Simulation summary

Cu (Fm-3m) by DFT (PBE) → Debye temperature ΘD from the average sound velocity 346.7 K [expt.: Debye temperature = 343 K (low-temperature value)]